Formula, Space group, Functional, Result
trigonal RaMgBiH, #156, r2SCAN+rVV10, effective mass of electrons in the (001) plane 0.19 m_0; conduction-band effective mass along c 0.77 m_0
orthorhombic Ba2Au3Ge5, #72, r²SCAN, ΔHf -0.50 eV/atom
tetragonal FeOF, #84, r2SCAN+U, net magnetic moment μ 0.00 μB/atom
orthorhombic Sr3AlSb3, #64, r2SCAN+rVV10, average Sr Bader charge 1.42 e; average Al Bader charge 1.59 e; average Sb Bader charge -1.95 e
orthorhombic LaPd3Si, #74, r²SCAN, worst-axis ρ0λ 27.3 ×10⁻¹⁶ Ω m²
tetragonal Rb3Pd2F7, #139, r²SCAN, energy separation to the next valence band of the same spin 0.00 eV
orthorhombic La4SbAs2, #63, r2SCAN+rVV10, K0 57 GPa
Ca2AuIn3, Pmm2, r²SCAN, Ca 3d PDOS at EF (states/eV/Ca atom) 0.29; Au 5d PDOS at EF (states/eV/Au atom) 0.052; In 5s PDOS at EF (states/eV/In atom) 0.020; In 5p PDOS at EF (states/eV/In atom) 0.36
Sc4Ag3Ga, P4/mmm, r²SCAN, density of states at the Fermi energy 0.69 per eV per atom
orthorhombic HfCo5B2, #71, r²SCAN, worst-axis ρ0λ 18.3 ×10⁻¹⁶ Ω m²; transport spin polarisation 27 %
tetragonal Zr2Rh2Ag, #127, r²SCAN, Zr 4d PDOS at EF (states/eV/Zr atom) 0.90; Rh 4d PDOS at EF (states/eV/Rh atom) 0.30; Ag 4d PDOS at EF (states/eV/Ag atom) 0.040
orthorhombic Pt2PdSi, #63, r²SCAN, ε2^inter(3 eV) 11; ε2^inter(5 eV) 7.4